Calculated properties

crystal	space group	functional	remark	alloy formation enthalpy from the I$\bar{4}$2m parent compounds Rb$_2$CdSnTe$_4$ and Cs$_2$CdSnTe$_4$ [meV per atom]
CdCsRbSnTe$_4$	I222	optB86b-vdW	doubtful: it includes the strain energy of another functional's geometry	3.489